r2SCAN+rVV10//rev-vdW-DF2 gives the H-transfer step from adsorbed CH$_{3}$CHOH to the Ru(0001) surface, CH$_{3}$CHOH* → CH$_{3}$CHO* + H* (remark: the same calculation in rev-vdW-DF2 missed its lab check) an activation barrier from the adsorbed reactant of 0.80 eV.
rev-vdW-DF2 gives the reaction H2* → 2 H* on Mo(110) precovered with 2.3 PhEt per nm² (1.75 nm² cell, PhEt: ethylbenzene) (remark: this method missed its lab check on clean surfaces' barriers; it may split as it lands) an activation barrier from the adsorbed reactant of 0.08 eV.